Calculated properties

- Au<sub>3</sub>V<sub>2</sub>Zn in P4/mmm: DFT (PBEsol) (remark: not the ground state; doubtful) ΔH<sub>f</sub> -0.05 eV/atom
- AgBaBiSr in F-43m: LAK cell volume per atom 37.2 Å3/atom
- CaLaCuAsP in Cm: PET-OMAD-S (machine-learned potential) wavenumber of the lowest-lying optical phonon at the Brillouin zone centre (negative if imaginary) 55.69 cm-1
- P<sub>2</sub>PdPtTm<sub>2</sub> in P-4m2: DFT (PBEsol) ΔH<sub>f</sub> -0.86 eV/atom